Calculated properties

monoclinic Pt5Ge (C2/m, No. 12) by PBEsol → d_avg (Pt site to first-shell neighbours) 2.822 angstrom